Simulation summary

crystal  symmetry  case  method  remark  substitution energy [eV]
α-PbO2-type GeO2  -  germanium-site platinum (Pt(Ge)), 1/16 substitution  DFT-LDA  doubtful: it includes the strain energy of another functional's geometry  3.63
Ca2CuGe2  C2/m  calcium-site tantalum (Ta(Ca)) (11-fold site), 1/12 substitution  HSE06 hybrid DFT  -  2.28
Ag2GaSnSe4  I-4  silver-site manganese (Mn(Ag)) (site 1 of 2), 1/10 substitution  r2SCAN meta-GGA  -  -1.20
BaSrBiSbO6  R3  barium-site lanthanum (La(Ba)), 1/4 substitution  MACE-MPA-0 (machine-learned potential)  -  -1.46
TiRu3RhAl3  P4mm  titanium-site molybdenum (Mo(Ti)), 1/4 substitution  HSE06 hybrid DFT  doubtful  2.19
Ba2LuTaO6  Fm-3m  Y substituting for Ba, 1 in 8  HSE06 hybrid DFT  -  1.87
ordered In0.375Ga0.625Se0.75S0.25  Pm  gallium-site silicon (Si(Ga)) (site 4 of 5), 1/10 substitution  r²SCAN+D3(BJ)-ATM  doubtful  1.91
Ba3Ge2Si2  Immm  silicon-site arsenic (As(Si)), 1/10 substitution  N12  doubtful: it includes the strain energy of another functional's geometry  -0.24
SrIr2P2  P32  Pt substituting for Ir (site 2 of 2), 1 in 18  SevenNet-0 (machine-learned potential)  -  -0.48
Sr2CaPt6PdB2  C2/m  platinum-site silver (Ag(Pt)), 1/18 substitution  r²SCAN+D3(BJ)-ATM  doubtful: it includes the strain energy of another functional's geometry  1.55
Ga6As5Sb  Pm  gallium-site indium (In(Ga)) (site 2 of 6), 1/24 substitution  HSE06 hybrid DFT  -  0.29
NbNi2Al  P63/mmc  aluminum-site cadmium (Cd(Al)), 1/8 substitution  OFR2  doubtful: it includes the strain energy of another functional's geometry  1.93